Na2RuO3 in C2/m, monoclinic was studied in MS2, where its largest single-site spin moment (m_max) equals 1.456 μ_B. Sr2CrVO6 in Fm-3m was studied in GGA-PBE (remark: doubtful: the moment doesn't fit the electron count, so bands are partly filled on this k-mesh), where its largest single-site spin moment (m_max) equals 2.284 μ_B. Within GGA-PBEsol, a slab cut parallel to the (111) plane of gold (Au) (roughly 9 Å in thickness, outermost Au sites occupied by Mo) is found to have a largest single-site spin moment (m_max) of 0.000 μ_B. Within GGA-PBEsol, AuCrS2 in R-3m, rhombohedral is found to have a largest single-site spin moment (m_max) of 2.560 μ_B. Within rev-vdW-DF2, ReAg2Cl6 in R-3 is found to have a largest single-site spin moment (m_max) of 2.261 μ_B. H4FeMnO4 in P2/m, monoclinic was studied in DFT-LDA (remark: not the ground state), where its largest single-site spin moment (m_max) equals 4.159 μ_B. A neutral missing Se atom (next to 3 Cr) in MoCrS2Se2 in P3m1, trigonal (24-atom simulation cell) was studied in LAK, where its largest single-site spin moment (m_max) equals 2.877 μ_B. Within GGA-PBEsol, Li replacing Cu (site 4 of 4) in Co2NiCu2 in P3m1, trigonal (8.33% Li substitution) is found to have a largest single-site spin moment (m_max) of 1.612 μ_B.